Calculated properties

crystal & symmetry & case & method & remark & result \\
\hline
V_O near the interface of orthorhombic HfO₂ with its (100) face on amorphous Al₂O₃ & - & 5.1 Å into the amorphous Al2O3 from interface 2, at a site bonded to 3 Al & HISS & one site in one model; a lower structure may be missing; the same calculation in HSE06 missed its lab check & thermodynamic transition level (+2/0) with respect to the valence band maximum of orthorhombic HfO₂ 4.05 eV \\
beryllium selenide (BeSe) & F4̄3m, No. 216 & cleavage fracture on (111) planes, cut between atomic planes 2.24 Å apart, with Be outermost on one side and Se on the other & r2SCAN & on a k-mesh that may miss the band edges & theoretical energy gap E_g with the separation across the cleavage plane rigidly increased by 1.05 Å 1.37 eV; theoretical energy gap E_g with the separation across the cleavage plane rigidly increased by 1.4 Å 0.69 eV; theoretical energy gap E_g with the separation across the cleavage plane rigidly increased by 1.9 Å 0.00 eV; theoretical energy gap E_g with the separation across the cleavage plane rigidly increased by 2.6 Å 0.00 eV; theoretical energy gap E_g with the separation across the cleavage plane rigidly increased by 3.6 Å 0.00 eV \\
the reaction iPr-amd* → CH3CH(CH3)NC(CH2)NCH(CH3)CH3* + H* on Co/Si-terminated CoSi2(110) & - & iPr-amd: N,N'-diisopropylacetamidinate & harmonic transition-state theory on r2SCAN+rVV10//rev-vdW-DF2 & the same calculation in rev-vdW-DF2 missed its lab check on barriers & decadic logarithm of the forward rate coefficient in s⁻¹ at 200 °C 4.2; decadic logarithm of the forward rate coefficient in s⁻¹ at 300 °C 5.6; decadic logarithm of the forward rate coefficient in s⁻¹ at 400 °C 6.7; common logarithm of the rate constant of the back reaction in s⁻¹ per site, at 300 °C and unit coverages 6.4 \\
ZnEt2 adsorbed on bare tetragonal W2N(001), of the β-Mo2N type & - & coverage 0.68 per nm², reacted: split into Zn (on W) and 2 × C2H5 (on W), 2 Zn-C bonds opened & r2SCAN+rVV10 & this method missed its lab check; the surface is metastable, as it has a lower form; other products may be lower & ΔE_ads, reactive, from the gas phase (exothermic < 0) -3.60 eV \\
reconstructed variant of F-bearing amorphous Al₂O₃ & - & one impact of a neutral 25 eV Ar atom, incident along the normal, aimed at a point 0.1 Å from the highest Al atom, on a line that passes 0.84 Å from F 1.3 Å above the top and 0.10 Å from Al at the top, slab at 0 K, depths below the host's highest atom, negative above it & r2SCAN molecular dynamics & one trajectory, not a mean; a learned potential made the glass & total kinetic energy of the slab atoms after 1.2 fs 0.00 eV; total kinetic energy of the slab atoms after 7.1 fs 0.00 eV; total kinetic energy of the slab atoms after 13 fs 0.06 eV; total kinetic energy of the slab atoms after 20.4 fs 3.47 eV; total kinetic energy of the slab atoms after 29.5 fs 12.71 eV; total kinetic energy of the slab atoms after 41.2 fs 13.70 eV \\
TiSi2 & Cmcm & Sb migration by the vacancy mechanism, on Si's site, paired with a vacancy of Si, axes a < c < b & RPBE on r2SCAN geometries & not checked against measurements & solute–vacancy binding energy (positive = attractive) 0.71 eV \\
ordered Hf₀.₅Zr₀.₅O₂ & P1̄, No. 2 & Rh replacing Hf, an ordered alloy, with the pure elements as reservoirs & HSE06 & an unsure finite-size correction; a hybrid suits this metal reservoir poorly; not checked against measurements & defect formation energy ΔH_D,q (q = -5, E_F = E_V) 30.39 eV \\
reaction Ni(CH2CHCH2)(Cp)* → Ni(Cp)* + CH2CHCH2* on Ni/Si-terminated NiSi(111) precovered with 1.7 CH2CHCH2 per nm² & - & 1.16 nm² cell & harmonic transition-state theory on r2SCAN+rVV10//rev-vdW-DF2 & the same calculation in rev-vdW-DF2 missed its lab check on clean surfaces' barriers; only an estimate, as no saddle converged; may be too fast, as any rise to the separated fragments isn't counted & decadic logarithm of the forward rate coefficient in s⁻¹ at 200 °C 8.5; decadic logarithm of the forward rate coefficient in s⁻¹ at 300 °C 9.3; decadic logarithm of the forward rate coefficient in s⁻¹ at 400 °C 9.9; log10(reaction probability per collision from the gas) at 300 °C, site blocking by the layer ignored 0.0 \\
a Si dangling bond (backed by two O and one Ge) near the interface of SiO2 on Ge(001) & - & 1.1 Å into the amorphous SiO2 from interface 2, total charge 0, reaction: Si• + H2 → Si-H + H & HSE06 + transition-state theory with a kT/h prefactor & one path at one site in one model; the dangling bond's spin starts on another atom; the bonds that change differ from those named; the released atom ends up bonded, not free; this method missed its lab check & log10(k_forward [s⁻¹]), ZPE included, at 125 °C -6.5; log10(k_forward [s⁻¹]), ZPE included, at 400 °C 1.7; log10(k_rev/s⁻¹) with zero-point energy correction at 125 °C -2.2; log10(k_rev/s⁻¹) with zero-point energy correction at 400 °C 4.2 \\
amorphous ZnSnO3 & - & reaction Zn-O + H2 → Zn-H + H-O of one molecule with one Zn-O bond, at one 2.06 Å bond picked as typical, with the attacked Zn bonded to 5 O, and the leaving O to 2 Sn and 2 Zn at angles of 104°, 109° and 110° to the bond & PBE0-D3(BJ) on r2SCAN+rVV10 geometries & a learned potential made the glass & theoretical electronic gap of the cell at k = 0 before the gas molecule enters 3.16 eV; theoretical zone-center band gap of the supercell with the intact molecule next to the reaction site 3.19 eV \\
amorphous In-Zn oxide (In:Zn = 5:1) & - & O atom (neighbours In at 2.10 Å (which has 5 O), In at 2.12 Å (5 O), In at 2.30 Å (6 O), In at 2.31 Å (5 O); 2.43 Å from the defect) at an O vacancy (charge 0; the missing O was bonded to 4 In; nearest metals In at 1.9 Å, In at 2.3 Å, In at 2.5 Å, In at 2.7 Å and Zn at 3.1 Å) & r2SCAN & not checked against measurements; a learned potential made the glass; it may ionize in a larger cell; with the core hole its sign may differ & O 1s binding energy shift without final-state effects, relative to the O average in the defect-free film 0.20 eV; initial-state O 1s core-level binding energy shift relative to the same atom in the defect-free structure 0.45 eV \\
GaAl3P4 & P-43m & Zn on Ga's site, an ordered alloy & HSE06 & a further charge may be stable; not checked against measurements & maximum stable charge state 0.00 e; lowest stable defect charge state -1 e \\
a single Ti adatom on monolayer MoS2 under 1.5% of biaxial tension & - & - & r2SCAN+rVV10 & may depend on the cell and k-mesh; functionals disagree on its spin & nearest-neighbor S distance at the saddle point of the minimum-barrier hop 2.31 Å; height above the topmost atom of the clean surface at the saddle point of the lowest-barrier hop 1.51 Å; q_Bader at the saddle point of the easiest hop 1.12 e; magnitude of the adatom's Hirshfeld spin moment at the transition state of the lowest-barrier hop 2.25 Bohr magnetons \\
InAlP2 (P-4m2) with Te on 6.25% of the P sites (1.4×10²¹ cm⁻³) & - & ordered alloy, periodic array of neutral dopants, at the undoped r2SCAN lattice, no spin-orbit coupling & LAK on r2SCAN geometries & not checked against measurements & ε_F − ε_c for rigid undoped-host bands at matched electron concentration 0.358 eV; rigid-band DOS at E_F of the host at the same n-type carrier concentration 7.4e+21 per eV per cm³ \\
cubic BN (F-43m) with C on 1.56% of the B sites (1.3×10²¹ cm⁻³) & - & periodic array of neutral dopants, at the undoped r2SCAN lattice, site symmetry 3m, no spin-orbit coupling & r2SCAN & not checked against measurements; other states lie between the host-like edges & theoretical E_g between filled and empty bands (doped supercell, sampled k-points) 1.197 eV \\
β-silicon nitride & - & B replacing Si next to Ge replacing Si, charge 0, spin 1/2, about Cs symmetry, nucleus: N with 3 Si at 1.74 to 1.75 Å, 2.81 Å from the atom with the most spin, mean of 2 alike & r2SCAN on HSE06 geometries & - & C_Q(¹⁴N) -1.46 MHz; Voronoi atomic spin population ρ 0.088 electrons \\
hydroxylated beta-phase Ga₂O₃(010) carrying 5.8 on-top OH and 5.8 bridging OH per nm² & - & etch step *Ga + *OH + HF(g) + NH3(g) → *Ga-F + H2O(g) + NH3(g) (HF turning OH into H2O, with NH3 as the proton's relay), 1.37 nm² cell & r2SCAN+rVV10 & not checked against measurements; a barrierless path may exist; a better way to the gas may need less; a higher saddle may lie on the way; no saddle was found & activation energy E_a referenced to the path's starting point 2.41 eV; effective barrier (largest energy rise from an earlier to a later state along the pathway, including desorption) 2.41 eV \\
splitting of surface-bound Si₃H₈ into adsorbed SiH₃SiHSiH₃ and one hydrogen adatom on the silicon-terminated (112) face of tetragonal WSi₂ precovered with 12.9 oxygen atoms per square nanometer & - & 1.24 nm² cell & optB88-vdW//rev-vdW-DF2 & the same calculation in rev-vdW-DF2 missed its lab check on clean surfaces' barriers; the surface itself rearranges; it may split as it lands; may include a further rebuilding of the surface & forward activation barrier from the adsorbed reactant 1.28 eV \\
V_As–F complex near the pseudomorphic In₀.₅Ga₀.₅As/InP(001) interface & - & 0.8 Å into the In0.5Ga0.5As from interface 1 & r2SCAN & one site in one model; shallow levels aren't counted; its depth differs with its charge & stable charge state for E_F from E_V to E_C in In₀.₅Ga₀.₅As 0.00 e \\
amorphous In-Zn oxide (In:Zn = 1:1) & - & Zn atom (bonded to 3 O; to 4 O without the defect; 1.65 Å from the defect) at an O vacancy (charge 0; the missing O was bonded to 1 In and 2 Zn; nearest metals Zn at 1.7 Å, In at 1.8 Å, Zn at 2.3 Å, Zn at 3.4 Å and Zn at 3.5 Å) & r2SCAN & such values missed their lab check; a learned potential made the glass; the structure isn't a minimum in HSE06 & ⁶⁷Zn NMR quadrupolar coupling parameter C_Q 20.4 MHz; asymmetry η_Q of the quadrupole coupling tensor 0.33 \\
GaP & F-43m & in shear on (111) along [-1-12], other stresses relaxed & PBEsol & the same calculation in r2SCAN missed its lab check & ideal shear strength τ_max (first peak of true stress vs. strain) 12.0 GPa \\
amorphous In-Ga-Zn oxide (In:Ga:Zn = 2:1:1) & - & O atom (bonded to 2 In and 2 Zn; to 2 In, 1 Ga and 1 Zn without the defect; 2.41 Å from the defect) at interstitial H (charge +1; as a hydroxyl; nearest metals Zn at 2.5 Å, In at 2.6 Å, Zn at 2.7 Å, Ga at 2.9 Å and Zn at 2.9 Å) & LAK on r2SCAN geometries & such values missed their lab check; a learned potential made the glass; includes a lasting rearrangement of the glass & electric quadrupole coupling constant C_Q of the O-17 nucleus -0.54 MHz \\
transition state of the gas-phase abstraction Cu(Me-amd) + H → Cu(CH3NC(CH3)NCH2) + H2 & - & doublet path; Me-amd: N,N'-dimethylacetamidinate & ωB97X-D3(BJ) & - & imaginary frequency magnitude 1009 cm⁻¹; length of the additional Cu-H bond between the two reactants 1.59 Å; Mayer bond order of the additional Cu–H bond between the two reactants 0.54; Hirshfeld fragment charge (first reactant) 0.10 e; N_α − N_β on the first reactant fragment 0.87 \\
hexagonal boron nitride & - & Al replacing B next to Si replacing B, at the measured lattice, charge 0, spin 1/2, about C1 symmetry, nucleus: Si with 3 N at 1.68 to 1.71 Å, part of the defect and with the most spin & DD-PBE0 on HSE06 geometries & - & Voronoi atomic spin population ρ 0.586 electrons \\
Ru(dmbd)(CO)3 adsorbed on Ru(10-15) & - & dmbd: 2,3-dimethylbutadiene & r2SCAN+rVV10//rev-vdW-DF2 & the same calculation in rev-vdW-DF2 missed its lab check & ΔE_ads (negative for stable adsorption) -5.60 eV; formation energy ΔE_f with respect to solid ruthenium and gaseous CH₄, H₂O and H₂ 7.05 eV \\
wurtzite AlN with Ti on 2.08% of the cation sites and C on 2.08% of the anion sites & - & stress-free, one quasi-random Al47TiCN47 cell, lowest unconstrained path found for polarization reversal in 48 formula units & r2SCAN+rVV10 & not checked against measurements & polarization switching barrier 92.2 meV per formula unit \\
magnesium aluminate spinel & Fd3̄m, No. 227 & Pd replacing Al & HSE06 & less sure for a partly filled d or f shell; the host's gap may be too narrow & trap level E_t − E_v (+/0) 2.99 eV; trap depth E_c − E_t (+/0) 4.20 eV; trap level E_t − E_v (0/−) 3.76 eV; trap depth E_c − E_t (0/−) 3.43 eV; trap level E_t − E_v (−/2−) 5.57 eV; trap depth E_c − E_t (−/2−) 1.62 eV \\
Be-doped polar orthorhombic Hf₀.₅Zr₀.₅O₂ (Pca2₁) with Be on 3.12% of cation sites and charge-compensating vacancies on 1.56% of O sites & - & (111) film at 0% biaxial strain, one quasi-random Zr16Hf15BeO63 cell, uniform polarization reversal through the tetragonal structure & r2SCAN+rVV10 & the tetragonal structure is distorted & average anion displacement during polarization switching, measured against the cations 0.499 Å; path-averaged Z* per anion -2.00 e \\
CH₃OH* → CH₃O* + H* on Ir(111) at an hfac precoverage of 1.9 nm⁻² & - & 1.61 nm² cell, hfac: hexafluoroacetylacetonate & r2SCAN+rVV10//rev-vdW-DF2 & not checked against measurements & reaction energy with each species adsorbed separately 0.41 eV \\
germanium (Ge) & Fd3̄m, No. 227 & ordered alloy with zinc at a site fraction x = 1/16 on the germanium sublattice, neutral Ge15Zn cell of symmetry F-43m, in tension along [111], other stresses relaxed & PBEsol & not checked against measurements; earlier instabilities weren't tested & ideal strength in tension (first peak of the true stress vs. strain curve) 13.0 GPa; ε_eng at peak tensile stress 18.8 %; Δσ_ideal/σ_ideal(pure host) -4.3 % \\
adsorbate-free GaN(101̄0) & - & ordered monolayer of the sulfonic acid C4H10O3S (R-SO3H → RSO3* + H*, R = butyl, H* on a surface anion) & rev-vdW-DF2 & not checked against measurements; a small difference, which magnifies errors & reaction energy ΔE_r per molecule inserted into the monolayer (from 2.43 to 3.04 molecules/nm², negative if downhill) -4.5 eV; reaction energy ΔE_r per molecule inserted into the monolayer (from 3.04 to 4.06 molecules/nm², negative if downhill) -2.5 eV \\
silicon nitride wet-etch step in which aqueous HF with HCl breaks the Si-N bond of the model cluster Si(NH₂)(OH)₂-NHSiH₃ & - & 3 further explicit waters, etchant at 1 mol/L, its parts already together, associative path & ωB97M-V/SMD//B3LYP-D4 & this method missed its lab check; no saddle was found, so a constrained structure stands in for it & G_rel of the 3rd TS (Si-N bond-breaking step, T = 25 °C, zero at isolated reactants) -62.8 kJ mol⁻¹ \\